Simulation summary

With r2SCAN, we obtain for BaY2PdO5 [#127] a compliances at 0 K (S11 + S12) of 3.54 1/TPa, a compliances at 0 K (S13) of -1.01 1/TPa and a compliances at 0 K (S33) of 4.01 1/TPa.